Simulation summary

r2SCANh predicts that TaKTeO6 in P-4m2 (no spin) has an energy of formation of -2.10 eV/atom.
r2SCAN+rVV10 gives Sn2KCsO3 in R32 an energy of formation of -1.61 eV/atom.
r²SCAN gives Au7Pd2P in Cmcm an energy of formation of -0.07 eV/atom.
r2SCAN+U gives Cr3FeCs4O8 in P-4 an energy of formation of -1.81 eV/atom.
r²SCAN gives GaLiB2O5 in P-1 an energy of formation of -2.39 eV/atom.
r²SCAN gives MgKBr3 in R3m an energy of formation of -1.74 eV/atom.
r²SCAN gives VNiAg2S4 in P-42c an energy of formation of -0.54 eV/atom.
r²SCAN gives Rh4Fe3Sb in P4/mmm an energy of formation of -0.16 eV/atom.
GGA-PBE predicts that Pd2Ru in P-3m1 has an energy of formation of 0.04 eV/atom.
r2SCAN+D4 predicts that HS2O4F3 in P-1 has an energy of formation of -1.39 eV/atom.
r²SCAN predicts that RuP4 in C2/c has an energy of formation of -0.49 eV/atom.
GGA-PBE predicts that Ga3Ni4Nb in P4/mmm has an energy of formation of -0.33 eV/atom.
GGA-PBE gives HfTiSi in P-62m an energy of formation of -0.76 eV/atom.
r2SCAN+rVV10 gives Cs2Tl5Br7 in R-3m an energy of formation of -1.26 eV/atom.
r2SCAN+U predicts that BiNiO(AsO4) in P-1 has an energy of formation of -1.47 eV/atom.
r²SCAN gives NaBO2 in Pna2_1 an energy of formation of -2.35 eV/atom. Experimentally, NaBO2 (R-3c) has a formation enthalpy of -977 kJ/mol, or -2.531 eV/atom (298 K).